DFT results

cubic Na₃PS₄ was studied in DFT-PBEsol, where its minimum optical phonon frequency ω_min at the Γ point (imaginary modes negative) equals 75.74 cm^-1, its mean clamped-ion dielectric constant equals 4.375, its directionally averaged long-wavelength refractive index equals 2.092 and its birefringence Δn (n_e − n_o) equals 0.000. Within PET-OMat-S (machine-learned potential), AgCuSnBi intermetallic (Pmm2, No. 25) is found to have a minimum optical phonon frequency ω_min at the Γ point (imaginary modes negative) of 22.87 cm^-1.